* WMoS2Te2 (P-6m2), neutral W vacancy, under -1.6% of biaxial strain in the (0001) plane (on the ordered crystal's own axes), 24-atom cell, from the pure elements: rVV10 formation enthalpy 1.46 eV
* w-BN, (11-20) face, 7.7 Å slab: HSE06@PBE calculated electronic band gap 5.44 eV [lab value: bulk BN (hexagonal, P63/mmc): band gap = 6.4 eV (approximate)]
* Sc2TiSiO7 (Cm): LDA minimum distance between any two atoms 1.615 Å
* CoCu3 (C2/c, #15), (001) face, 3.5 Å slab: PBE (remark: doubtful: it includes the strain energy of another functional's geometry) E_surf 2.09 J m⁻²
* SnGe3 (P3m1), Al substituting for Ge (site 3 of 9), 1 in 27: WC (remark: doubtful: it includes the strain energy of another functional's geometry) substitutional energy -0.01 eV
* ordered MoS0.25Se1.75 (P3m1, #156): LDA calculated largest gap near EF 0.585 eV, calculated energy of the lowest unoccupied state relative to the highest occupied state 0.585 eV
* NbWGeSi3 (Pm), neutral Nb vacancy (next to 2 Ge and 8 Si), 24-atom cell: PBEsol average displacement of first-nearest-neighbor atoms away from the defect site -0.062 Å, largest displacement of a host atom 0.147 Å
* ordered Sn0.5Si2.5C (Cm, #8), (010) face, 3.6 Å slab: r2SCAN E_vac − E_CBM 4.16 eV